Formula	Space group	Case	Functional	Result
Rh3Zn	Pmmm	-	r²SCAN	density of states within about 0.2 eV of the Fermi energy 1.052 states/eV per atom; average v_F 2.976 10⁵ m/s; orientationally averaged unscreened plasma frequency 5.152 eV; (ρλ)_avg over directions 7.641 10⁻¹⁶ Ω m²
LiSrCuF6	P312	+2.25% uniaxial strain along [1-100]	r²SCAN+D4	maximum spin magnetic moment on a single atom 1.237 Bohr magnetons; elastic strain energy 1.100 meV per atom; uniaxial stress (tension positive) 1.207 GPa